Within r2SCAN+U, K4Fe3BO8 (Cc) is found to have an energy of formation of -1.89 eV/atom. Within r2SCAN+rVV10, CeScCdH$_7$ (P4/nmm) is found to have an energy of formation of -0.39 eV/atom.